TiNbMoSi6 in P2, +0.75% biaxial strain in the (001) plane
functional: DFT (r2SCAN)
lattice constant a: 4.743 Å
lattice constant b: 6.555 Å
lattice constant c: 4.716 Å
density: 5.300 g/cm³
mean distance to the nearest neighbour: 2.550 Å
shortest distance from Ti to its first shell of neighbours: 2.577 Å

monoclinic HfZrCl8 in P2, +1.5% biaxial strain in the (001) plane
functional: PBE+D3(BJ)
lattice constant a: 6.286 Å
lattice constant b: 7.505 Å
lattice constant c: 6.305 Å
density: 3.271 g/cm³
mean distance to the nearest neighbour: 2.389 Å
shortest distance from Zr to its first shell of neighbours: 2.324 Å

Li6CS in P-6m2
functional: DFT (r2SCAN)
lattice constant a: 3.956 Å
density: 1.471 g/cm³
mean distance to the nearest neighbour: 2.147 Å

monoclinic Ti2NbVO8 in Cm, -1% biaxial strain in the (001) plane
functional: DFT-PBEsol
lattice constant a: 12.21 Å
lattice constant b: 3.740 Å
lattice constant c: 6.612 Å
density: 4.224 g/cm³
mean distance to the nearest neighbour: 1.853 Å
shortest distance from Ti to its first shell of neighbours: 1.828 Å

A15 Nb3Au, -1% uniaxial strain along [111]
functional: DFT (r2SCAN)
lattice constant a: 5.210 Å
density: 11.17 g/cm³
mean distance to the nearest neighbour: 2.681 Å
shortest distance from Nb to its first shell of neighbours: 2.605 Å
longest distance from Nb to its first shell of neighbours: 3.223 Å
mean transverse strain: 0.401 %
observed: unstrained Nb3Au (A15, Pm-3n): a = 5.203 Å (arc-melted, annealed in vacuum 1 week at 1400 C)

hexagonal W3VS8 in P-6m2
functional: PBE+D3(BJ)
lattice constant a: 3.151 Å
lattice constant c: 23.96 Å
density: 6.924 g/cm³
mean distance to the nearest neighbour: 2.391 Å
shortest distance from V to its first shell of neighbours: 2.344 Å
longest distance from V to its first shell of neighbours: 2.344 Å

monoclinic GeSi2N4 in Pm
functional: DFT-PBE
lattice constant a: 7.806 Å
lattice constant b: 2.987 Å
lattice constant c: 7.817 Å
density: 3.881 g/cm³
mean distance to the nearest neighbour: 1.764 Å
β of the conventional cell: 119.8 °

K5CuSb2 in R-3m, +2.4% biaxial strain in the (0001) plane
functional: DFT-PBEsol
lattice constant a: 6.031 Å
lattice constant c: 27.75 Å
density: 2.864 g/cm³
mean distance to the nearest neighbour: 3.181 Å
shortest distance from Cu to its first shell of neighbours: 2.469 Å
longest distance from Cu to its first shell of neighbours: 2.469 Å